Calculated properties

Ge(100)-(2×1), with one H on each dimer atom, reaction Ge-H* + BCl3 → Ge-Cl* + BHCl2 (ligand's swap with surface hydrogen), 1.28 nm² cell
functional: transition-state theory on r2SCAN+rVV10
remark: not checked against measurements
log10(k/s⁻¹) from the adsorbed state at 300 °C: 8.3
log10(k/s⁻¹) from the adsorbed state at 400 °C: 8.9

Si(100) 2×1 with both atoms of every dimer bearing one Br, etch step (*Si)2(*SiBr)SiBr + Cl(g) → (*Si)2SiBrCl + *SiBr• (Cl• breaking the Si-Si dimer bond), surface area of 1.18 nm² per cell
functional: transition-state theory on r2SCAN+rVV10
remark: this method missed its lab check on barriers; a barrierless path may exist; semilocal DFT tends to lower or remove radicals' barriers
log10(k/s⁻¹) from the adsorbed state at 25 °C: 6.0
log10(k/s⁻¹) from the adsorbed state at 250 °C: 8.8
log10(k/s⁻¹) from the adsorbed state at 600 °C: 10.2